{"formula": "C28H26N4S4", "sg": "P-1", "xc": "r2SCAN+rVV10", "mean Bader atomic volume of carbon [Å3]": 9.2, "mean Bader atomic volume of hydrogen [Å3]": 6.8, "mean Bader atomic volume of nitrogen [Å3]": 20.8, "mean Bader atomic volume of sulfur [Å3]": 23.0}
{"formula": "MnSiB", "sg": "P2_1/m", "xc": "DFT-r2SCAN", "reflectance at 450 nm [%]": 46, "reflectance at 550 nm [%]": 49, "reflectance at 633 nm [%]": 47, "reflectance at 650 nm [%]": 47}
{"formula": "titanium(III) metaphosphate (TiP3O9)", "sg": "Cc", "xc": "r2SCAN+U", "G [GPa]": 40.3, "E [GPa]": 95.6, "ν": 0.19, "ρ [g/cm³]": 2.86, "bulk modulus [GPa]": 49.9, "elastic anisotropy index Aᵁ": 0.43}
{"formula": "NaGdP4O12", "sg": "P2_1/c", "xc": "DFT-r2SCAN", "Gd quadrupolar coupling constant CQ (absolute value) [MHz]": 340, "highest Gd NQR frequency [MHz]": 182}